DFT results

Task: estimate the linear response in r²SCAN result for NRuV2 (P63/mmc).
Answer: electron-phonon coupling λ 0.50

Task: estimate the linear response in r²SCAN result for B2Nb3 (P4/mbm).
Answer: electron-phonon coupling λ 0.21

Task: estimate the linear response in r²SCAN result for Nb4O12Sr3 (Im-3).
Answer: electron-phonon coupling λ 0.21

Q: What does linear response in PBEsol give for Sc2Ni2In (P4/mbm)?
A: The electron-phonon coupling λ is 0.29.

Q: What does linear response in r²SCAN give for P2SeTb3 (P-3m1)?
A: The electron-phonon coupling λ is 0.18.

Q: What does linear response in r²SCAN give for Al5Si (P4/mmm) (spin-orbit: if heavy)?
A: The electron-phonon coupling λ is 0.72.

Q: What does linear response in r²SCAN give for AlTiZn2 (P4/mmm)?
A: The electron-phonon coupling λ is 0.17.

Task: estimate the linear response in r²SCAN result for Ti6CN2 (P42/mnm).
Answer: electron-phonon coupling λ 0.32